Calculations on the reaction cyclo[C(CH2CH3)CH2CHCHCHCH]* → PhEt* + H* on Ru(10-11) (PhEt: ethylbenzene) with rev-vdW-DF2 yield a length of the breaking C-H bond in the transition state of 1.42 Å, a magnitude of the TS imaginary frequency with the slab atoms held fixed of 710 cm⁻¹, a net QTAIM charge on the adsorbate in the transition state of -0.50 e and a ZPE correction to Ea,fwd of -0.10 eV.